Computed values

Ga2O3 in Pbcn, +2% biaxial strain in the (100) plane
functional: PBEsol
lowest Γ-point phonon frequency excluding acoustic modes (imaginary reported as negative): 126.5 cm^-1
average electronic part of the relative permittivity: 4.782
zero-frequency electronic refractive index (directional average): 2.187
measured: unstrained Ga2O3 (C2/m): refractive index 1.93; unstrained Ga2O3 (β, C2/m): electronic permittivity 3.57

CdRhNiIn in F-43m, cubic
functional: MACE-MPA-0 (machine-learned potential)
lowest Γ-point phonon frequency excluding acoustic modes (imaginary reported as negative): 127.6 cm^-1

BBr3 in P63/m, at 2 GPa
functional: r²SCAN+D3(BJ)
lowest Γ-point phonon frequency excluding acoustic modes (imaginary reported as negative): 44.89 cm^-1

Sb2O2Te in I4/mmm
functional: HSE06
lowest Γ-point phonon frequency excluding acoustic modes (imaginary reported as negative): -118.9 cm^-1